Simulation summary

| crystal | symmetry | case | method | remark | formation enthalpy [eV] |
|---|---|---|---|---|---|
| VIr₇ intermetallic | Fm-3m | Oᵢ×, Ir-rich limit, 32-atom supercell | r²SCAN+D3(BJ) | doubtful | 0.72 |
| NaGeBiTe₃ | P3m1 | Biᵢ×, 24-atom simulation cell, with respect to the elemental phases | PET-OMat-S (machine-learned potential) | - | 2.39 |
| Ge₇Si₅ | Pm | Vac_{Ge}× (site 1 of 7), Ge-rich limit, 24-atom supercell | MS0 | doubtful: it includes the strain energy of another functional's geometry | 3.43 |
| ScNiAl intermetallic | P31m | Vac_{Ni}× (9-fold site), 27-atom simulation cell, with respect to the elemental phases | PBEsol | - | 1.60 |
| Al₃Ga₃PAs₅ | P1 | Alᵢ×, 24-atom simulation cell, with respect to the elemental phases | MS2 | doubtful: it includes the strain energy of another functional's geometry | 2.56 |
| zirconium tantalum aluminum carbide (ZrTa₃Al₂C₂) | P3m1 | Ta_{Al}× (next to 6 Al and 6 Ta), 32-atom simulation cell, with respect to the elemental phases | mBEEF | doubtful: it includes the strain energy of another functional's geometry | 1.26 |
| YPdBC | P4/nmm | neutral Pd-on-Y antisite, 32-atom cell, from the pure elements | r2SCAN | - | 4.97 |
| antimony sulfide iodide | C2/m | Sb_{I}×, 36-atom simulation cell, with respect to the elemental phases | rVV10 | - | 2.52 |